First-principles data

crystal & symmetry & method & result \\
\hline
KNi(CO3)2 & R-3 & r2SCAN+U & electron occupation of the 3p subshell per potassium atom 6.0; K 3p-band center vs. EF (occupied states) -11.44 eV; electron occupation of the 3d subshell per nickel atom 8.1; Ni 3d-band center vs. EF (occupied states) -2.88 eV; electron occupation of the 2p subshell per carbon atom 1.3; C 2p-band center vs. EF (occupied states) -6.37 eV \\
RhPdIn2 & P4/mmm, no. 123 & DFT (r2SCAN) & electron occupation of the 5p subshell per indium atom 2.0; In 5p-band center vs. EF (occupied states) -4.12 eV \\
Ba2RhZnN & P21/m, no. 11 & r2SCAN+rVV10 & electron occupation of the 5p subshell per barium atom 6.0; Ba 5p-band center vs. EF (occupied states) -13.37 eV; electron occupation of the 4d subshell per rhodium atom 8.5; Rh 4d-band center vs. EF (occupied states) -2.25 eV; electron occupation of the 3d subshell per zinc atom 10; Zn 3d-band center vs. EF (occupied states) -7.11 eV \\
Ca2Au3InGe4 & P-4m2 & DFT (r2SCAN) & electron occupation of the 4s subshell per germanium atom 1.6; Ge 4s-band center vs. EF (occupied states) -8.67 eV; electron occupation of the 4p subshell per germanium atom 3.2; Ge 4p-band center vs. EF (occupied states) -3.48 eV \\
La2Ir4SnSi3 & P-4m2 & DFT (r2SCAN) & electron occupation of the 5d subshell per lanthanum atom 2.2; La 5d-band center vs. EF (occupied states) -3.00 eV; electron occupation of the 4f subshell per lanthanum atom 0.2; La 4f-band center vs. EF (occupied states) -2.11 eV; electron occupation of the 5d subshell per iridium atom 8.1; Ir 5d-band center vs. EF (occupied states) -3.16 eV \\
RbK2ZnH5 & I4/mcm, no. 140 & DFT (r2SCAN) & electron occupation of the 1s subshell per hydrogen atom 1.6; H 1s-band center vs. VBM (occupied states) -1.62 eV \\
Rb2CuVBr6 & P-3m1 & r2SCAN+U+rVV10 & electron occupation of the 4p subshell per bromine atom 5.5; Br 4p-band center vs. EF (occupied states) -3.22 eV \\
Na3GdMn3O3(AsO4)3 & P63/m, no. 176 & r2SCAN+U & electron occupation of the 4s subshell per arsenic atom 0.5; As 4s-band center vs. VBM (occupied states) -9.73 eV; electron occupation of the 4p subshell per arsenic atom 1.2; As 4p-band center vs. VBM (occupied states) -6.07 eV; electron occupation of the 2p subshell per oxygen atom 5.0; O 2p-band center vs. VBM (occupied states) -3.68 eV \\